HCOOH adsorbed on Ir(211) already carrying 1.8 CH2CHCH2 adsorbates per square nanometre, surface cell area 1.09 nm² by optB88-vdW//rev-vdW-DF2 (remark: the same calculation in rev-vdW-DF2 missed its lab check on clean surfaces) => adsorption energy E_ads (negative = bound) -1.11 eV, E_ads − E_ads(clean surface), positive if weaker 0.02 eV
(001)-oriented monoclinic HfO2 after surface hydroxylation (7.6 × 10¹⁴ OH/cm² in bridging sites), C atom (bonded to 3 F and C; C-F 1.33 to 1.37 Å, C-C 1.53 Å) of intact adsorbed hexafluoroacetylacetone (enol), surface concentration Γ = 0.95 nm⁻² by PBEsol ΔSCF on r2SCAN+rVV10 geometries (remark: not checked against measurements; at best metastable, as a reacted form is lower) => shift in C 1s binding energy from that of C bonded to 3 F and C in hexafluoroacetylacetone vapor (1.34, 1.34, 1.34 and 1.52 Å from its non-hydrogen neighbors) -1.87 eV
hydroxylated wurtzite ZnO(0001) (5.6 bridging OH/nm²), C atom (in C8H21N2Sn; bonded to 3 C and Sn) of the adsorbed product of the step O-H* + Sn(tBu)(NMe2)3 → O-Sn(tBu)(NMe2)2* + HNMe2, surface concentration Γ = 0.92 nm⁻² by HSE06 ΔSCF on r2SCAN+rVV10 geometries (remark: its lab check passed, but had no case like this; the slab has an unscreened polarization field; the slab's own field lowers the top's lines by roughly 0.2 eV against the substrate's; the product may have lower forms) => BE(C 1s) relative to E_vac of the surface prior to adsorption (single-line experimental calibration) 287.97 eV
interstitial H in amorphous In-Al oxide (In:Al = 2:1), mean over sites, Fermi level at the conduction band minimum, against ½H2 by HSE06 hybrid DFT (remark: a learned potential made the glass; not checked against measurements; some of its traps are shallow in r2SCAN, and may ionise in a larger cell) => E^f (q = -1) 0.45 eV